Simulation summary

the reaction CHF3* → CF3* + H* on Rh(111) | rev-vdW-DF2 (remark: not checked against measurements) | ΔE_r (each adsorbed species calculated separately): -0.27 eV